formula & system & functional & remark & zero-point energy correction to the reaction energy from the separated reactants to the separated products [eV] \\
\hline
Cl-covered Si(001)-2×1 with rebonded SB steps & reaction Si2H6(g) + Cl* → SiH3* + SiH3Cl(g) (exchange with a surface group; the two bonds swap partners) at a surface Si atom that is rebonded to a step, 4.73 nm² cell & r2SCAN+rVV10 & other bonds change too; the product isn't quite the equation's & 0.03 \\